DFT results

Within r2SCAN meta-GGA, the Ge<sub>Zr</sub>–Ti<sub>Zr</sub> center in monoclinic ZrO<sub>2</sub> (No. 14) (charge 0) (remark: such values missed their lab check, which had only other elements) is found to have a Zr 3d E<sub>B</sub>(defective) − E<sub>B</sub>(pristine) in the initial-state picture for an atom 4.0 Å from the defect centre of -0.22 eV, a Zr 3d E<sub>B</sub>(defective) − E<sub>B</sub>(pristine) in the initial-state picture for an atom 4.3 Å from the defect centre of -0.05 eV and a Zr 3d E<sub>B</sub>(defective) − E<sub>B</sub>(pristine) in the initial-state picture for an atom 4.9 Å from the defect centre of 0.24 eV.